Computed values

We ran optB88-vdW on the point defect As_S in V2CS2 (space group R-3m, #166) (1 in 14) (remark: doubtful: it includes the strain energy of another functional's geometry) and found that its substitutional energy is 1.5 eV.

When the point defect Bi_Hg in HgZn2S3 (space group P2_1, #4) (1 in 4) is calculated with BEEF-vdW (remark: doubtful: it includes the strain energy of another functional's geometry), the substitutional energy is 0.5 eV.

We ran HSE06 on the point defect Cd_Mn in BaMnNiP2 (space group I-4m2, #119) (1 in 5) and found that its substitutional energy is 0.2 eV.

We ran PBEsol on the point defect Rb_Ba in BaTi2HfO6 (space group Pmn2_1, #31) (1 in 4) and found that its substitutional energy is 1.5 eV.

When the point defect C_N in Y2NO (space group R-3m, #166) (1 in 7) is calculated with r2SCAN, the substitutional energy is 2.1 eV.

We ran r2SCAN on Pb substituting for Ti in HfTi2N (space group Cmmm) (1 in 18) and found that its substitutional energy is 3.3 eV.

We ran MACE-MPA-0 (machine-learned potential) on the point defect Zr_Hf in Sr2HfSnO6 (space group P2_1/c, #14) (1 in 4) and found that its substitutional energy is 0.8 eV.

When Rh substituting for Sn in 1T-SnSe2 (space group P-3m1) (1 in 9) is calculated with optB88-vdW, the substitutional energy is -0.4 eV.

We ran vdW-DF-C09 on the point defect Zn_Ga in V2RhGa (space group I4/mmm, #139) (1 in 8) (remark: doubtful: it includes the strain energy of another functional's geometry) and found that its substitutional energy is 0.5 eV.

We ran N12 on the point defect Ga_Sn in SnTiO3 (space group P-1, #2) (1 in 6) and found that its substitutional energy is 0.9 eV.

We ran r2SCAN+rVV10 on Sr substituting for Ca in CaTiF6 (space group C2/m) (1 in 4) (remark: doubtful: the cells may differ in a second way, such as a distortion that only some of them made, so their differences needn't come from the stated change) and found that its substitutional energy is -0.3 eV.

We ran HSE06 on N substituting for Ge (site 1 of 2) in Ge3Si5 (space group I-42m) (1 in 12) (remark: doubtful: it includes the strain energy of another functional's geometry) and found that its substitutional energy is 1.9 eV.

When the point defect Nb_W in Ta2W (space group C2/m, #12) (1 in 12) is calculated with PBEsol, the substitutional energy is 0.2 eV.

When the point defect Se_Bi in Bi4Ge3O12 (space group I-43d, #220) (1 in 8) is calculated with PBEsol, the substitutional energy is 4.4 eV.

We ran LDA on the point defect Te_I in RbGeBr2I (space group P2_1/m, #11) (1 in 6) (remark: doubtful: it includes the strain energy of another functional's geometry) and found that its substitutional energy is 2.0 eV.

We ran LDA on the point defect Bi_Se (site 4 of 6) in ordered Sn0.5Ge0.5Se0.75Te0.25 (space group Pm, #6) (1 in 12) (remark: doubtful: it includes the strain energy of another functional's geometry) and found that its substitutional energy is 1.6 eV.

When the point defect Fe_Pt in BaPtZnIn (space group R3m, #160) (1 in 8) is calculated with r2SCAN, the substitutional energy is 2.6 eV.

When Nb substituting for Hf in HfZr2SnSe8 (space group P-3m1) (1 in 4) is calculated with optB88-vdW (remark: doubtful: it includes the strain energy of another functional's geometry), the substitutional energy is 2.1 eV.

When the point defect S_P (site 1 of 4) in ordered AlP0.625Sb0.375 (space group Amm2, #38) (1 in 20) is calculated with PBEsol (remark: doubtful), the substitutional energy is 0.1 eV.

We ran LDA on the point defect Ru_Ta (site 1 of 2) in β-BiTaO4 (1 in 4) (remark: doubtful: it includes the strain energy of another functional's geometry) and found that its substitutional energy is 7.4 eV.

When the point defect Nb_Hf in Hf2ZrTaSi2 (space group Fmm2, #42) (1 in 12) is calculated with MS-B86bl (remark: doubtful: it includes the strain energy of another functional's geometry), the substitutional energy is 0.3 eV.

When Sn substituting for Ta (14-fold site) in Ta5Al3 (space group Fmmm) (1 in 20) is calculated with r2SCAN, the substitutional energy is 1.4 eV.

When the point defect W_Nb in Ti3Ta4NbC4 (space group P3m1, #156) (1 in 4) is calculated with PBEsol, the substitutional energy is 0.4 eV.

When Ag substituting for Ca in CaMnC2O6 (space group R-3) (1 in 4) is calculated with r2SCAN, the substitutional energy is 7.1 eV.

We ran PBEsol on the point defect Ta_Y (14-fold site) in Y6NiIn2 (space group P-62m, #189) (1 in 18) and found that its substitutional energy is 1.2 eV.

When Cr substituting for W in HfWSi (space group Pnma) (1 in 8) is calculated with GAM (remark: doubtful: it includes the strain energy of another functional's geometry), the substitutional energy is 0.2 eV.

When the point defect Au_Pt (11-fold site) in Pt2Si (space group P31m, #157) (1 in 18) is calculated with HSE06, the substitutional energy is 0.8 eV.

When the point defect C_N (next to 1 Al and 3 Ga) in ordered Ga1.5Al0.5NP (space group P3m1, #156) (1 in 8) is calculated with SCAN (remark: doubtful: it includes the strain energy of another functional's geometry), the substitutional energy is 1.9 eV.

When the point defect Si_B (site 2 of 2) in Ca4LuB3O10 (space group Cm, #8) (1 in 6) is calculated with r2SCAN, the substitutional energy is 2.3 eV.

When the point defect In_Pb (site 3 of 4) in MgPb7Se8 (space group P-1, #2) (1 in 14) is calculated with r2SCAN+rVV10 (remark: doubtful: it includes the strain energy of another functional's geometry), the substitutional energy is 0.5 eV.

We ran r2SCAN on the point defect Pt_Rh in Ir4Rh (space group C2/m, #12) (1 in 6) and found that its substitutional energy is 0.3 eV.

When the point defect Bi_Te in ordered HgS0.5Se0.25Te0.25 (space group I-42m, #121) (1 in 4) is calculated with BEEF-vdW, the substitutional energy is 1.1 eV.